Simulation summary

compound	space group	method	remark	result
NaPrTe2	Fd-3m	DFT-PBE	4f levels left out	computed least direct gap 1.06 eV
Cu2F7LiSr	P1	DFT (r2SCAN)	the magnetic order is undecided	magnetic moment 0.00 μB per atom
K2NaFeO3	Cmme	DFT (r2SCAN)	-	magnetic moment 0.00 μB per atom
AgF5Fe	P-1	DFT (r2SCAN)	-	largest atomic moment 3.79 μB; magnetisation 0.00 T; lead of parallel spins over the best other order -3 meV per magnetic atom